Calculated properties

At the r2SCAN+rVV10 level, CsI4InZn (space group P21/m) shows a d_NN(Zn–I) of 2.59 Å, a d_NN(In–I) of 3.36 Å and a d_NN(Cs–I) of 3.74 Å.